Within r²SCAN ΔSCF on r²SCAN+rVV10 geometries, a surface Zr atom (bonded to 7 O, and to F of the adsorbate; 1.6 Å below the adsorbate-free surface's top heavy atom) beside intact adsorbed WF6 on (1̄11)-oriented monoclinic ZrO₂ after surface hydroxylation (4.5 × 10¹⁴ OH/cm² in bridging sites) (at a coverage of 0.75/nm²) (remark: its lab check passed, but had no case like this; a bond of the surface opens; less sure for a transition metal in a compound) is found to have a binding energy offset of the zirconium 3d5/2 photoemission peak from the substrate's own peak of 0.47 eV, an initial-state term of ΔE_B(Zr 3d5/2) relative to the substrate line of 0.36 eV and a core-hole screening contribution to the Zr 3d5/2 BE shift relative to the substrate signal of 0.11 eV. Within DD-PBE0 on HSE06 geometries, Hf on Al's site next to Zr on Al's site in wurtzite AlN (P63mc) (charge -1, spin 1/2, about Cs symmetry, nucleus: Al with 4 N at 1.87 to 1.89 Å, 2.82 Å from the atom with the most spin, mean of 2 alike) is found to have a ²⁷Al quadrupolar coupling constant of -3.20 MHz and a Voronoi spin population of the atom of 0.053 electrons.